First-principles data

When the (001) surface of Sc5CN4 [I4/m] (6.7 Å film) is calculated with TM (remark: doubtful: it includes the strain energy of another functional's geometry), the surface energy γ is 1.52 J/m2.

When ordered Mg0.5Cd0.5Te (11-20) [R3m] (6.9 Å film) is calculated with DFT (PBEsol), the surface energy γ is 0.34 J/m2.